DFT results

According to r²SCAN, W_Ti substitutional defect in amorphous Ti$_{38}$B$_{25}$N$_{37}$ (mean over sites) (remark: not checked against measurements; a learned potential made the glass; sites were chosen for an easy hop of the host's atom) has a binding energy to a neighbouring Ti vacancy (positive if they attract) of -0.14 eV.

According to PBEsol on r2SCAN geometries, Cu_Ti substitutional defect in amorphous TiB$_{2}$ (mean over sites) (remark: not checked against measurements; a learned potential made the glass; some hops differ from the host atom's; sites were chosen for an easy hop of the host's atom) has a binding energy to a neighbouring Ti vacancy (positive if they attract) of 0.05 eV and an activation energy of the vacancy hop relative to Ti's own (barrier difference less binding) of -1.30 eV.

According to RPBE on r2SCAN geometries, Ru_Ti substitutional defect in amorphous Ti$_{47}$N$_{33}$O$_{20}$ (mean over sites) (remark: not checked against measurements; a learned potential made the glass; sites were chosen for an easy hop of the host's atom) has a binding energy to a neighbouring Ti vacancy (positive if they attract) of -0.42 eV, a barrier to hop into a neighbouring Ti vacancy of 1.08 eV and an activation energy of the vacancy hop relative to Ti's own (barrier difference less binding) of 0.55 eV.

At the RPBE on r2SCAN geometries level, Al on Ti's site in amorphous TiB2 (mean over sites) (remark: not checked against measurements; a learned potential made the glass; sites were chosen for an easy hop of the host's atom) shows a binding energy to a neighbouring Ti vacancy (positive if they attract) of 0.11 eV.

According to RPBE on r2SCAN geometries, Na_Ti substitutional defect in amorphous Ti$_{42}$C$_{17}$N$_{41}$ (mean over sites) (remark: not checked against measurements; a learned potential made the glass; only 2 sites gave a value; sites were chosen for an easy hop of the host's atom) has a binding energy to a neighbouring Ti vacancy (positive if they attract) of 0.63 eV.

According to r²SCAN, Ru on Ti's site in amorphous TiN (mean over sites) (remark: not checked against measurements; a learned potential made the glass; only 2 sites gave a value; sites were chosen for an easy hop of the host's atom) has a binding energy to a neighbouring Ti vacancy (positive if they attract) of -0.06 eV.

According to RPBE on r2SCAN geometries, Ir_Ti substitutional defect in amorphous Ti$_{42}$C$_{17}$N$_{41}$ (mean over sites) (remark: not checked against measurements; a learned potential made the glass; some hops differ from the host atom's; sites were chosen for an easy hop of the host's atom) has a binding energy to a neighbouring Ti vacancy (positive if they attract) of -0.09 eV and an activation energy of the vacancy hop relative to Ti's own (barrier difference less binding) of -0.22 eV.

According to r²SCAN, Ir on Ti's site in amorphous TiB2 (mean over sites) (remark: not checked against measurements; a learned potential made the glass; some hops differ from the host atom's; sites were chosen for an easy hop of the host's atom) has a binding energy to a neighbouring Ti vacancy (positive if they attract) of 0.04 eV and an activation energy of the vacancy hop relative to Ti's own (barrier difference less binding) of -0.40 eV.

At the PBEsol on r2SCAN geometries level, Mo_Ti substitutional defect in amorphous Ti$_{38}$B$_{25}$N$_{37}$ (mean over sites) (remark: not checked against measurements; a learned potential made the glass; sites were chosen for an easy hop of the host's atom) shows a binding energy to a neighbouring Ti vacancy (positive if they attract) of -0.18 eV.

According to RPBE on r2SCAN geometries, Au_Ti substitutional defect in amorphous Ti$_{42}$Si$_{8}$N$_{50}$ (mean over sites) (remark: not checked against measurements; a learned potential made the glass; some hops differ from the host atom's; some hops don't start from their lowest state; sites were chosen for an easy hop of the host's atom) has a binding energy to a neighbouring Ti vacancy (positive if they attract) of 0.29 eV.

At the RPBE on r2SCAN geometries level, Bi_Ti substitutional defect in amorphous Ti$_{42}$C$_{17}$N$_{41}$ (mean over sites) (remark: not checked against measurements; a learned potential made the glass; some hops differ from the host atom's; sites were chosen for an easy hop of the host's atom) shows a binding energy to a neighbouring Ti vacancy (positive if they attract) of 1.14 eV and an activation energy of the vacancy hop relative to Ti's own (barrier difference less binding) of -1.77 eV.